Simulation summary

## W$_3$Ti(110) surface in No. 225, thickness t = 11.1 Å
hybrid DFT (HSE06) results
calculated E$_g$: 0.00 eV

## Zr2PdAl in P4/mmm, (110) surface, 10.6 Å film
hybrid DFT (HSE06) results
calculated E$_g$: 0.00 eV

## PtPdNi2Si3Ge in Pm
DFT (LDA) results
calculated E$_g$: 0.00 eV

## MoRu6Al5 in Immm
HISS results
calculated E$_g$: 0.00 eV

## ZrIn$_2$Br$_6$ in No. 148
hybrid DFT (HSE06) results
calculated E$_g$: 2.88 eV

## Al$_6$Rh$_5$Ru(001) surface in No. 71, thickness t = 18.9 Å
HSE03 results
calculated E$_g$: 0.00 eV

## Zr2Ni2GeSb in I-42d, (110) surface, 4.2 Å film
HISS results
calculated E$_g$: 0.00 eV

## Zn$_3$Hg$_3$Se$_2$Te$_4$ in No. 25
DFT-PBEsol results
calculated E$_g$: 0.00 eV

## MgAgF4 in P21/c, (001) surface, 10.8 Å film
r2SCAN+SOC results
calculated E$_g$: 0.00 eV

## Mo$_2$Nb$_6$Ta(100) surface in No. 12, thickness t = 9.7 Å
HSEsol results
calculated E$_g$: 0.00 eV

## sodium carbide (NaC) in No. 71, (010) face, thickness t = 10.8 Å
HSE12 results
calculated E$_g$: 4.96 eV

## SnAg$_3$(100) surface in No. 44, thickness t = 7.8 Å
DFT (LDA) results
calculated E$_g$: 0.00 eV
experimental value: bulk SnAg3 (Pmmn): band gap = 0 eV (a metal, no gap)

## ordered In$_{0.5}$Ga$_{0.5}$Bi(110) surface in No. 12, thickness t = 8.5 Å
DFT-PBEsol results
calculated E$_g$: 0.00 eV

## Ag$_2$BaSiSe$_2$Te$_2$(110) surface in No. 42, thickness t = 10.9 Å
DFT-PBEsol results
calculated E$_g$: 0.96 eV

## RhSn2 in I4/mcm, (101) surface, 4.2 Å film
hybrid DFT (HSE06) results
calculated E$_g$: 0.00 eV
experimental value: bulk RhSn2 (C16, I4/mcm): band gap = 0 eV (a metal, no gap)

## PdCuO2 in R-3m
AM05 results
calculated E$_g$: 0.00 eV